DFT results

Formula, Functional, Theoretical band gap [eV], lab value
C-type Y2O3, HSE06+D3, 5.8, band gap = 5.6 eV (approximate)